Computed values

Crystal & Symmetry & Case & Method & Remark & Uniaxial stress (+ tensile, − compressive) [GPa] \\
\hline
BiTeS & C2/m & +3.6% uniaxial strain along [010], other dimensions held & DFT (LDA) & - & 2.034 \\
tetragonal DyTi2Co2 intermetallic & I4/mmm, No. 139 & ε_[100] = -1.5%, uniaxial & DFT-PBEsol & doubtful & -2.115 \\
triclinic In2YCsI4Br2 & P1, No. 1 & ε_[001] = +2%, uniaxial & DFT-r2SCAN & - & 0.109 \\
Ba2LaTaO6 & R-3 & +0.8% uniaxial strain along [1-100] & r2SCAN-L & doubtful: the cells may differ in a second way, such as a distortion that only some of them made, so their differences needn't come from the stated change & 0.645 \\
trigonal ordered In0.25Ga0.75P0.25Sb0.75 & P3m1, No. 156 & ε_[0001] = +2%, uniaxial & HSE12 & - & 2.327 \\
Hf2N2S & Immm & -3.6% uniaxial strain along [010], other dimensions held & DFT-PBEsol & - & -11.35 \\
MnAu2Ga & Fm-3m & -1.2% uniaxial strain along [110] & DFT-PBEsol & doubtful: the k-mesh, or the interpolation on it, may be too coarse & 0.256 \\
trigonal Cd3Mg3Se5Te & P3m1, No. 156 & ε_[0001] = -2.4%, uniaxial & DFT (LDA) & - & -1.276 \\
monoclinic CdCu2SiSSe3 & Cm, No. 8 & ε_[100] = -0.8%, uniaxial & TM & - & -0.544 \\
Ba2WO5 & Pnma & +3.6% uniaxial strain along [100], other dimensions held & DFT-r2SCAN & - & 3.622 \\
tetragonal VCo3Al2 intermetallic & P4/mmm, No. 123 & ε_[001] = -1.2%, uniaxial & DFT-HSE06 & doubtful & 0.839 \\